DFT results

At the a collision-limit estimate on PBE0-D3(BJ) level, the gas-phase reaction GaMe2(OMe) → GaMe(OMe) + Me (remark: not checked against measurements) shows a log10 of an upper bound on the high-pressure rate constant in s⁻¹ at 200 °C of -15.2, a log10 of an upper bound on the high-pressure rate constant in s⁻¹ at 300 °C of -9.4 and a log10 of an upper bound on the high-pressure rate constant in s⁻¹ at 400 °C of -5.3.